{"compound": "Mn2As3P5", "space_group": "P1", "method": "DFT-PBEsol", "cell volume per atom [Å3/atom]": 15.4}
{"compound": "BeZn3Hg2S5Se", "space_group": "Cm", "method": "DFT-HSE06", "formation energy from the elements [eV per atom]": -0.69}
{"compound": "ZrPtZn2", "space_group": "F-43m", "method": "DFT-PBEsol", "density of electronic states g(E) within roughly 0.2 eV on either side of the Fermi level [states/eV per atom]": 0.405, "avg. Fermi velocity vF [10⁵ m/s]": 3.511, "shear modulus (VRH average) [GPa]": 28.34, "Young's modulus E in the Hill approximation [GPa]": 80.07, "elastic tensor component C11 [GPa]": 165.0, "elastic tensor component C12 [GPa]": 147.1}
{"compound": "AsTe", "space_group": "I4/mmm", "method": "DFT-HSE06", "remark": "without LO-TO splitting", "ω_max(Γ) [cm-1]": 241}